Simulation summary

Crystal	Space group	Case	Functional	Result
Pb5CoGd	P4/mmm	+2% biaxial strain in the (001) plane, other dimensions held	PBEsol	mean nearest-neighbour (NN) spacing 3.026 angstrom; shortest center-to-vertex distance in the Gd coordination polyhedron 3.415 angstrom; maximum first-shell Gd–neighbour separation r_max 3.417 angstrom
InCuRbF6	P312	-	rev-vdW-DF2	net magnetization 0.11 μB per atom
antifluorite Mg2C	-	-	PET-MAD-S 1.6 (machine-learned potential)	average volume per atom 13.4 Å³/atom
Ni5PdPt	Imm2	on the lattice of CoPdNi5	PBEsol	mean nearest-neighbour (NN) spacing 2.367 angstrom; average Pt-site bond length (12 nearest neighbors) 2.586 angstrom
Hf2NbSe2Te4	P3m1	+4.5% biaxial strain in the (0001) plane	LDA	electronic DOS in a window of about ±0.2 eV centered on the Fermi energy 0.428 states/eV per atom
GeSe2	I-42d	at 4 GPa	LDA	average volume per atom 22.4 Å³/atom
AsS2	C2/m	on the lattice of SbS2	rev-vdW-DF2	calculated band gap 0.95 eV
UGeSe	I4/mmm	+1.5% uniaxial strain along [001], other dimensions held	LDA	net magnetization 0.60 μB per atom
TeSe3O8	Pm	-	r²SCAN+D3(BJ)	shortest center-to-vertex distance in the Se coordination polyhedron 1.629 angstrom; maximum first-shell Se–neighbour separation r_max 1.821 angstrom
CdHfO3	R-3	on the lattice of CaHfO3	MACE-MPA-0 (machine-learned potential)	C44 22.41 GPa; Poisson's ratio from the Hill-averaged bulk and shear moduli 0.366; polycrystalline longitudinal sound velocity 4.610 km s⁻¹; polycrystalline shear wave velocity 2.118 km s⁻¹; Debye characteristic temperature from elastic data 296.3 K
Sn4Mg3GeO8	Pm	-	rev-vdW-DF2	shortest center-to-vertex distance in the Mg coordination polyhedron 1.935 angstrom; maximum first-shell Mg–neighbour separation r_max 2.286 angstrom
Al4NiCuRu2	P4mm	-	LDA	formation energy -0.59 eV/atom